DFT results

Task: estimate the r2SCAN, from the Fermi surface result for Al4 Mo1 Re7 [P4mm, tetragonal].
Answer: average unscreened plasma frequency 3.48 eV

Q: What does r2SCAN, from the Fermi surface give for ordered HfGa0.5Al0.5 [C2/m, monoclinic]?
A: The average unscreened plasma frequency is 3.09 eV.

Q: What does r2SCAN, from the Fermi surface give for θ-CuAl2 [I4/mcm]?
A: The average unscreened plasma frequency is 8.73 eV.

Q: What does r2SCAN, from the Fermi surface give for Al3 Co1 Ru3 V1 [R-3m, rhombohedral]?
A: The average unscreened plasma frequency is 3.97 eV.

Task: estimate the r2SCAN, from the Fermi surface result for Hf1 Mo1 Si1 [Pnma, orthorhombic].
Answer: average unscreened plasma frequency 3.04 eV

Task: estimate the r2SCAN, from the Fermi surface result for cubic Laves phase YAl2.
Answer: average unscreened plasma frequency 3.70 eV

Task: estimate the r2SCAN, from the Fermi surface result for Al9 Ba1 Ru2 [P6/mmm, hexagonal].
Answer: average unscreened plasma frequency 3.64 eV

Task: estimate the r2SCAN, from the Fermi surface result for Nb4N5 [I4/m].
Answer: average unscreened plasma frequency 5.05 eV

Q: What does r2SCAN, from the Fermi surface give for B2 LuIr [Pm-3m, cubic]?
A: The average unscreened plasma frequency is 3.94 eV.

Q: What does r2SCAN, from the Fermi surface give for Co2 Si2 Zr1 [I4/mmm, tetragonal]?
A: The average unscreened plasma frequency is 4.45 eV.

Q: What does r2SCAN, from the Fermi surface give for Al9 Rh3 Sc2 [C2/c, monoclinic]?
A: The average unscreened plasma frequency is 3.24 eV.

Q: What does r2SCAN, from the Fermi surface give for Al8 Lu3 Tm1 [Pmmm, orthorhombic]?
A: The average unscreened plasma frequency is 4.90 eV.

Q: What does r2SCAN, from the Fermi surface give for Al8 Ni1 Sc2 [P4/mmm, tetragonal]?
A: The average unscreened plasma frequency is 4.83 eV.

Q: What does r2SCAN, from the Fermi surface give for Ir1 La1 Ni1 [Imma, orthorhombic]?
A: The average unscreened plasma frequency is 3.46 eV.

Task: estimate the r2SCAN, from the Fermi surface result for Au2 N2 Ti3 [P-3m1, trigonal].
Answer: average unscreened plasma frequency 2.70 eV

Task: estimate the r2SCAN, from the Fermi surface result for Ir2 Mo1 Re1 [Cmcm, orthorhombic].
Answer: average unscreened plasma frequency 5.68 eV